compound & symmetry & system & method & result \\
\hline
Ba2TiTaO6 & P4/mmm, tetragonal & biaxially strained by -1% in the (001) plane & r2SCAN & near-Fermi-level density of states (DOS, window half-width ≈ 0.2 eV) 0.217 states/eV per atom \\
CoCu & Cmmm & - & PW91 & near-Fermi-level density of states (DOS, window half-width ≈ 0.2 eV) 0.901 states/eV per atom; DOS spin polarization near E_F -64.27 %; maximum atom-resolved spin moment 1.640 μB \\
TaWMo2P4 & Pmm2, orthorhombic & biaxially strained by +0.8% in the (001) plane & MS2 & near-Fermi-level density of states (DOS, window half-width ≈ 0.2 eV) 0.374 states/eV per atom \\
ordered PbSn0.75Ge0.25 & P-43m, cubic & - & PBEsol & near-Fermi-level density of states (DOS, window half-width ≈ 0.2 eV) 0.186 states/eV per atom \\